formula, space group, theory, remark, result, measured
Mg2Si2As3P, C2, DFT-r2SCAN, -, bulk over shear modulus 2.05; longitudinal sound speed 5.87 km/s; transverse sound speed 3.19 km/s; mean sound speed 3.56 km/s; Debye temperature 374 K; minimum lattice thermal conductivity 0.85 W/(m K), -
Pd7In5, C2/m, DFT-r2SCAN, -, interband ε2 (0.5 eV) 57; interband ε2 (0.75 eV) 26; interband ε2 (1 eV) 23; interband ε2 (1.25 eV) 18; interband ε2 (1.5 eV) 15; interband ε2 (2 eV) 9.2, -
Cd3ZnO4, Pmn21, DFT-r2SCAN, -, elastic constant (C44) 21.8 GPa; elastic constant (C55) 22.1 GPa; elastic constant (C66) 19.2 GPa, -
Mg2PdAg5, Pbam, DFT-r2SCAN, -, mean Bader charge (Mg) 1.58 e; mean Bader charge (Pd) -0.90 e; mean Bader charge (Ag) -0.45 e, -
LaCu3Se3, R-3, DFT-r2SCAN, -, hole mass (in the ab plane) 0.58 m_e; hole mass (along c) 1.2 m_e, -
Tl2Dy2NpS6, C2/m, r2SCAN+rVV10 shifted to the HSE06 gap, -, refractive index at long wavelengths 2.43; electronic permittivity 5.88; refractive index at 589 nm 2.59; birefringence at long wavelengths 0.058; birefringence at 589 nm 0.097; onset of direct absorption at 1 per μm 2.64 eV, -
CaMgCd4, C2/m, DFT-r2SCAN, -, width of hyperbolic range 0.00 eV; mean interband ε2 from 800 to 2500 nm 33, -
Nb2Cr3Ru, P63/mmc, DFT-r2SCAN, -, log moment slope with log volume 6.20; hydrostatic bulk modulus 157 GPa, -
wurtzite beryllium sulfide, -, DFT-HSE06, -, theoretical band gap 4.7 eV, BeS (F-43m): band gap = 5.5 eV
EuLu2F8, C2/m, DFT-r2SCAN, -, electron density of states mass 0.37 m_e; effective density of conduction states at 300 K 5.6e+18 per cm³; distance to the next conduction band of its spin 0.91 eV; distance to the conduction bottom of the other spin 0.17 eV; distance to the next valence band of its spin 0.00 eV, -
Ba2TiTaO6, Immm, r2SCAN+U, -, "sizes of spin moments (with spin-orbit coupling, Ti) 0.67 μB", -
CrGeVO6, P42nm, r2SCAN+U, -, electron mass (in the ab plane) 5.7 m_e; electron mass (along c) 8.0 m_e, -
Ir2ZrAl, I4/mmm, DFT-r2SCAN, -, states at the Fermi level 0.20 per eV per atom, -
La4GaSbO, Cmcm, r2SCAN+rVV10, -, theoretical band gap with spin-orbit coupling 0.00 eV, -
Rh3PtB2, Pm, DFT-r2SCAN, -, states at the Fermi level per eV per atom of its element (Rh 4d) 0.94; states at the Fermi level per eV per atom of its element (Pt 5d) 0.48; states at the Fermi level per eV per atom of its element (B 2p) 0.079, -
NdZn2, Imma, DFT-r2SCAN, -, elastic constant (C11) 132 GPa; elastic constant (C12) 35.5 GPa; elastic constant (C13) 44.0 GPa; elastic constant (C22) 95.1 GPa; elastic constant (C23) 42.6 GPa; elastic constant (C33) 67.1 GPa, -
Ba2Co(BO3)2, C2/m, DFT-HSE06, -, sizes of the largest moments within atomic spheres (Co) 2.57 μB, -
AlRhO2, P63/mmc, DFT-r2SCAN, -, site moments (Rh) 0.27 μB, -
ZrTa2N4, Cmcm, DFT-r2SCAN, -, resistivity times mean free path along worst axis 22.3 ×10⁻¹⁶ Ω m², -
Rh2FeSi, I4/mmm, DFT-r2SCAN, "metallic, and in good metals electrons carry most of the heat", bulk over shear modulus 3.09; longitudinal sound speed 6.06 km/s; transverse sound speed 2.88 km/s; mean sound speed 3.24 km/s; Debye temperature 412 K; minimum lattice thermal conductivity 1.2 W/(m K), -
Zr2TiZn5, I4/mmm, DFT-r2SCAN, -, mean Bader charge (Zr) 1.04 e; mean Bader charge (Ti) 1.16 e; mean Bader charge (Zn) -0.65 e, -
La2Pd2SbAs, P-6m2, DFT-r2SCAN, -, plasma frequency 1.16 eV; rms Fermi velocity 2.50 ×10⁵ m/s; resistivity times mean free path 126 ×10⁻¹⁶ Ω m²; lowest plasma frequency 0.56 eV; highest plasma frequency 1.37 eV; resistivity times mean free path along best axis 93.6 ×10⁻¹⁶ Ω m², -
Ca5Ge2As6, Pbam, DFT-r2SCAN, -, elastic constant (C44) 29.9 GPa; elastic constant (C55) 18.6 GPa; elastic constant (C66) 40.8 GPa, -
ScZnIn2, Cmcm, DFT-r2SCAN, -, mean Bader charge (Sc) 1.39 e; mean Bader charge (Zn) -0.38 e; mean Bader charge (In) -0.51 e, -